DFT results

At the r2SCAN meta-GGA level, the (100) face of KLaNb2O6 (I-42m) (8.5 Å film) shows a surface energy per unit area of 1.3 J m⁻².
At the PET-OMat-S (machine-learned potential) level, the (100) face of Eu2CN2Cl2 (C2/m) (4.7 Å film) shows a surface energy per unit area of 0.5 J m⁻².
According to DFT (PBEsol), the (0001) surface of W3Mo2 (R-3m) (13.6 Å film) has a surface energy per unit area of 3.8 J m⁻².
At the SevenNet-l3i5 (machine-learned potential) level, the (11-20) face of CsAcS2 (R-3m) (4.4 Å film) shows a surface energy per unit area of 0.4 J m⁻².
According to r2SCAN meta-GGA, the (10-11) face of IrPt2Sn4 (R-3m) (10.9 Å film) has a surface energy per unit area of 0.9 J m⁻².
According to r2SCAN+rVV10, the (010) face of Ti5TaCo6 (Cmmm) (6.3 Å film) (remark: doubtful: it includes the strain energy of another functional's geometry) has a surface energy per unit area of 2.6 J m⁻².
At the HSE06 hybrid DFT level, the (100) surface of AuCu2SiS4 (I-42m) (10.7 Å film) (remark: doubtful: it includes the strain energy of another functional's geometry) shows a surface energy per unit area of 0.4 J m⁻².
According to DFT (PBEsol), the (010) face of TaMoSi (Ima2) (12.0 Å film) has a surface energy per unit area of 3.2 J m⁻².
At the PET-OMat-S (machine-learned potential) level, the (100) surface of TiIn (Pmma) (9.7 Å film) shows a surface energy per unit area of 0.9 J m⁻².
At the HSEsol level, the (010) face of FeNi5 (Cmmm) (15.6 Å film) (remark: doubtful: it includes the strain energy of another functional's geometry) shows a surface energy per unit area of 2.3 J m⁻².
At the HSE03 level, the (11-20) face of ZrTa2WC4 (R3m) (4.7 Å film) (remark: doubtful: it includes the strain energy of another functional's geometry) shows a surface energy per unit area of 3.4 J m⁻².
At the HSE06 hybrid DFT level, the (010) surface of Ba4SbBr5 (C2/m) (9.8 Å film) shows a surface energy per unit area of 0.3 J m⁻².